First-principles data

- ZnTi4As4Se (I4/mmm), (001) surface, 5.1 Å film: DFT-PBEsol vacuum work function 4.34 eV
- As2Te3, S substituting for As (3-fold site) in a sheet, 25% S: optB86b-vdW (remark: doubtful) vacuum work function 4.53 eV
- 1T-CrTe₂, atomically thin sheet, 1 ML: optB88-vdW vacuum work function 5.36 eV
- AgCd(112̄0) slab (P6̄m2), slab thickness = 10.5 Å: PBE+D3 vacuum work function 4.12 eV
- AlInAs₂(101̄0) slab (P3̄m1), slab thickness = 13.3 Å: r2SCAN+D4 vacuum work function 5.25 eV
- Ni₃Fe₂, slab cut parallel to the (001) plane, ~13 Å thick ({110} of the parent cubic lattice): DFT-PBE vacuum work function 4.44 eV
- MoWSi₄(101) slab (P4/mmm), slab thickness = 8.9 Å: DFT-PBEsol vacuum work function 5.04 eV
- AlCuAg₂(112̄0) slab (P3m1), slab thickness = 7.1 Å: DFT-PBEsol vacuum work function 4.37 eV
- Fe(001) slab (Fd3̄m), slab thickness = 6.1 Å: DFT-PBE vacuum work function 4.02 eV; vs experiment: Fe (Im-3m): work function = 4.4 eV ((001) face, approximate value)
- CuO(101) slab (P4₂/mmc), slab thickness = 5.1 Å: DFT-PBE vacuum work function 5.62 eV; vs experiment: CuO (C2/c): work function = 5.34 eV (photoemission)
- GeBi₂I₂ (R3̄m), atomically thin sheet, 1 ML: PBE+D3(BJ) vacuum work function 4.70 eV
- NbTaAs₄(010) slab (Cm), slab thickness = 10.1 Å: DFT-PBEsol vacuum work function 4.57 eV
- TiHfN₂(010) slab (Pmmn), slab thickness = 8.7 Å: r2SCAN+rVV10 vacuum work function 2.28 eV
- InAlBi2 (Amm2), (010) surface, 9.1 Å film: PBE+D3(BJ) vacuum work function 4.17 eV
- YCI (C2/m), atomically thin sheet, 2 layers thick: PBE+rVV10L vacuum work function 4.40 eV
- VCo2Si (Fm-3m), (110) surface, 8.0 Å film: DFT-PBE vacuum work function 4.67 eV
- SnBi (Cmce), (001) surface, 13.0 Å film: DFT-PBE vacuum work function 3.89 eV
- In (Im-3m), (110) surface, 10.5 Å film: DFT-r2SCAN vacuum work function 3.85 eV; vs experiment: In (I4/mmm): work function = 4.1 eV (approximate)
- FeB-type NiY(010) slab, slab thickness = 4.1 Å: DFT-PBEsol (remark: doubtful) vacuum work function 3.23 eV
- ZrTiSe4 (P2/m), sheet, 2 layers: revPBE (remark: doubtful) vacuum work function 5.25 eV
- AgCu (P3m1), (11-20) surface, 4.1 Å film: DFT-r2SCAN (remark: doubtful) vacuum work function 4.29 eV
- CuTi, slab cut parallel to the (112̄0) plane, thickness ≈ 8 Å, Nb substituted for the outermost Ti: DFT-PBEsol vacuum work function 3.81 eV
- AlTi₂C MAX phase(112̄0) slab (P6₃/mmc), slab thickness = 7.6 Å: DFT-PBEsol vacuum work function 3.23 eV
- SeS(001) slab (P4/mmm), slab thickness = 13.7 Å: PW91 vacuum work function 5.13 eV